Computed values

Crystal, Space group, Case, Method, Remark, Enthalpy of formation [eV per atom]
MnFeNi, P3m1, -, GGA-PBEsol, -, 0.01
lithium-intercalated graphite (LiC6), -, -, PET-OMat-S (machine-learned potential), -, -0.15
tetragonal SnHfSr2O6, "I4/m, no. 87", -, GGA-PBE, -, -2.77
orthorhombic AlZr2HfC4, "Pmmm, no. 47", -, SevenNet-0 (machine-learned potential), -, -0.52
rhombohedral LaRbS2, "R-3m, no. 166", -, GGA-PBEsol, -, -1.92
ilmenite cadmium metastannate, -, -, r2SCAN meta-GGA, -, -1.64
monoclinic InAlSc2N4, "Cm, no. 8", -, r²SCAN+D3(BJ), -, -1.40
triclinic SnSi, "P1, no. 1", -, GGA-PBEsol, -, 0.20
monoclinic Pb4MgSe3Te2, "Cm, no. 8", -, GGA-PBEsol, doubtful: it includes the strain energy of another functional's geometry, -0.54
PdPtSTe, R3m, -, DFT-LDA, doubtful: it includes the strain energy of another functional's geometry, -0.31
cubic AlCuNi, "F-43m, no. 216", -, DFT-LDA, doubtful: it includes the strain energy of another functional's geometry, -0.03
monoclinic MoTi3Se4Te3S, "Pm, no. 6", -, PBE+D3(BJ), -, -0.77
monoclinic Al3GaZn3Mg3O12, "Cm, no. 8", -, MACE-MPA-0 (machine-learned potential), -, -2.42
trigonal MoVN2, "P-3m1, no. 164", -, DFT-LDA, doubtful: it includes the strain energy of another functional's geometry, -1.18
orthorhombic Re2YGeC, "Cmcm, no. 63", -, GGA-PBE, -, -0.30
cubic HfCe3O8, "Pm-3m, no. 221", -, GGA-PBE, -, -3.43
KLaHf2O6, I-42m, -, r2SCAN meta-GGA, -, -3.52
trigonal AlGaInAs3, "P3m1, no. 156", -, WC, doubtful: it includes the strain energy of another functional's geometry, -0.30
hexagonal Sn5Ba, "P6/mmm, no. 191", -, SevenNet-0 (machine-learned potential), -, -0.33
trigonal TlKCl2, "P-3m1, no. 164", -, PBE+D4, doubtful: it includes the strain energy of another functional's geometry, -1.53
Sn3SiGeC3, P3m1, -, vdW-DF2, doubtful: it includes the strain energy of another functional's geometry, 0.57
tetragonal CuSnPF, "P4/mmm, no. 123", -, revPBE, doubtful: it includes the strain energy of another functional's geometry, -0.61
CuPt-type AlInP2, -, -, r2SCAN meta-GGA, doubtful: it includes the strain energy of another functional's geometry, -0.53
rhombohedral Sb2Se2Te, "R3m, no. 160", "two-dimensional (2D) nanosheet, 1 ML", r²SCAN+D3(BJ), doubtful: it includes the strain energy of another functional's geometry, -0.17